Formula; Symmetry; Case; Functional; Remark; Result
Sb2Te5; Fdd2; -; rev-vdW-DF2; -; theoretical smallest direct gap 0.698 eV
ordered Sn0.25Ge1.75C; P3m1, #156; +1% strain applied along the [11-20] axis; PET-MAD-S 1.6 (machine-learned potential); -; mean atomic volume 16 Å3/atom
CdZn3Pb2O8; R-3m, #166; -; r²SCAN; -; "theoretical density 7.907 g cm⁻³; average nearest-neighbour interatomic distance 2.104 Å; lattice constant a 6.315 Å; cell length c 15.52 Å; average distance from the Pb site to its 4 nearest neighbors 2.094 Å"
Rb2Cs2Zn4AsP3; Cm, #8; -; r²SCAN; -; "hole effective mass mh* harmonically averaged over directions 0.206 mₑ; highest Γ-point phonon frequency of the simulation cell 332.2 1/cm; RbCsZn2P2–RbCsZn2As2 mixing energy (P-3m1 endmembers as reference) 2.734 meV atom⁻¹"
SrAu3; R-3m, #166; -; vdW-DF-cx; -; "mean density of states in a window of roughly ±0.2 eV centred on EF 0.301 states/eV per atom; average Fermi velocity 8.418 10⁵ m/s"
Sc2In2YN5; R-3m, #166; -; r²SCAN; -; mean atomic volume 13 Å3/atom
ordered Hf0.5Ti0.5O2; I41/amd, #141; -; r²SCAN; -; highest Γ-point phonon frequency of the simulation cell 929.9 1/cm
ordered Sn0.75Si0.25O2; R-3, #148; -; HSE; -; electron effective mass m* 0.23 mₑ
cubic cadmium telluride; -; strained +4.5% in shear between [001] and [110]; PET-OMat-S (machine-learned potential); -; lowest zone-centre optic mode frequency (negative when imaginary) 127.6 1/cm
LaAu2AgZn2; P-3m1; -; MACE-MPA-0 (machine-learned potential); -; mean atomic volume 21 Å3/atom
B19 NbPt; -; -; LDA; -; E_form -0.6 eV per atom
V2Cu5Pd; C222, #21; -; optB86b-vdW; "not the ground state; doubtful: it includes the strain energy of another functional's geometry"; E_form 0.1 eV per atom
KIn2Cu3P2; R-3m, #166; cell parameters taken from KNa2Cu3P2; r²SCAN; -; theoretical energy band gap 0.0 eV
K2GaYO4; P2/m; on the lattice of K2GaInO4; r²SCAN; without LO-TO splitting; maximum zone-center phonon frequency (no LO-TO splitting) 588 1/cm
ordered In0.75Ga0.25; Pm-3m, #221; -; SCAN; -; E_form 0.1 eV per atom
BeAl2Te4; I-4; -; PET-OMat-S (machine-learned potential); -; K0 34 GPa
B3 beryllium sulphide; -; -; HSE; doubtful: it includes the strain energy of another functional's geometry; energy relative to wurtzite -6.93 meV atom⁻¹
Si5C3Ge2; I-4m2, #119; biaxially strained by -1.6% in the (001) plane; HSE; -; mean atomic volume 14 Å3/atom
Pt3Se4TeS; Cm, #8; -; r2SCAN+D3(BJ); -; "theoretical density 9.265 g cm⁻³; average nearest-neighbour interatomic distance 2.494 Å; lattice constant a 6.507 Å; unit cell dimension b 11.28 Å; cell length c 5.183 Å; cell angle beta (conventional cell) 90.56 deg"
Sc2GaAlN4; P4/mmm, #123; 7.5 GPa; HSE; -; relative volume variation -3.054 %
YGe3; Cmcm, #63; -; r2SCAN+D3(BJ)-ATM; -; mean density of states in a window of roughly ±0.2 eV centred on EF 0.289 states/eV per atom
Sn3SiCGe3; Amm2, #38; -; HSE; -; mean atomic volume 24 Å3/atom
LaIr2Ga2; I4/mmm; -; GGA-PBEsol; -; ρ(300 K) 19 μΩ-cm
Mg2Sb2SeS3I2; Cm, #8; -; r²SCAN; -; "average distance from Se to its 4 nearest neighbors 2.864 Å; average distance from S to its 4 nearest neighbors 2.677 Å"